DFT results

PBEsol on HSE06 geometries gives silver incorporated on the silicon sublattice in beta-trisilicon tetranitride (charge 0, spin 3/2, about Cs symmetry, nucleus: Si with 4 N at 1.72 to 1.73 Å, 1.73 Å from the atom with the most spin, the higher in axial coupling's size of 2 such) (remark: the isotropic part lacks core polarization) an isotropic ²⁹Si hyperfine coupling a of 5.64 MHz and an axial ²⁹Si hyperfine coupling b (A∥ = a + 2b) of -0.41 MHz.
RPBE on rescaled r2SCAN geometries gives B bound to the Co vacancy in cobalt monosilicide (CoSi) [P2₁3, No. 198] (remark: not checked against measurements) a log10 of the vacancies per host atom needed to trap half of the B (100 °C) of -7.1, a log10 of the vacancies per host atom needed to trap half of the B (400 °C) of -4.5 and a log10 of the vacancies per host atom needed to trap half of the B (800 °C) of -3.4.
PBEsol on HSE06 geometries gives a defect pair of aluminum incorporated on the silicon sublattice and boron incorporated on the silicon sublattice in sinoite (disilicon dinitride oxide) (charge -1, spin 1/2, about C1 symmetry, nucleus: Al with 1 O at 1.71 Å and 3 N at 1.80 to 1.90 Å, part of the defect, 1.9 Å from the atom with the most spin) (remark: the sign means little, as η is near 1) a quadrupole coupling eQVzz/h of ²⁷Al of 4.48 MHz.
HSE06-D3(BJ)//r2SCAN+rVV10 predicts that the etch step ClF3(g) → ClF (on 1 N) + 2 F (each on 1 Ga) (ClF3 breaking its Cl-F bond) on bare GaN(10-10) (0.99 nm² cell) (remark: not checked against measurements; the path was followed in a higher electronic state) has a reaction energy (from the separated reactants to the product) of -4.79 eV.
r2SCAN-D4//ωB97X-D3(BJ) predicts that gaseous InCl2(NiPr2) (name: dichloro(diisopropylamido)indium) (remark: not checked against measurements; the ion is at best metastable) has an adiabatic ionization energy of 7.34 eV.
harmonic transition-state theory on RPBE//rev-vdW-DF2 predicts that the splitting of surface-bound SiH₄ into surface-bound SiH₃ and H on the Ni/Si-terminated (111) face of NiSi already carrying 2.6 PF₃ adsorbates per square nanometer (surface cell area 1.16 nm²) (remark: the reactant is unbound in this method, so this means little) has a log10 of the forward rate constant in s⁻¹ (200 °C) of 8.9, a log10 of the forward rate constant in s⁻¹ (300 °C) of 9.3 and a log10 of the forward rate constant in s⁻¹ (400 °C) of 9.7.
r2SCAN ΔSCF on HSE06 geometries predicts that a C atom (bonded to 1 Cl at 1.77 Å and 3 Si at 1.87 to 1.88 Å; bonded to the added Cl; 1.0 Å into the 4H-SiC from the interface at the C face (000-1) of 4H-SiC) at a C dangling bond (backed by three Si) with added Cl (charge 0; 0.1 Å into the 4H-SiC from the interface at the C face (000-1) of 4H-SiC) in a stack of SiO₂ on 4H-SiC(0001) and (000-1) (remark: atoms' shifts narrowly missed their lab check; one small model of the interface) has a core-level C 1s binding-energy shift (relative to the same atom without the defect) of 1.14 eV.
r2SCAN+rVV10 predicts that planar-constrained hexagonal h-Zn₀.₆₇Mg₀.₃₃O doped with Sc on 8.33% of cation sites and charge-balanced by 4.17% cation vacancies (fully relaxed, single Zn₂₆Mg₁₆Sc₄O₄₈ SQS) has an effective coordination number of O of 4.4 and a mean bond length of O of 2.030 Å.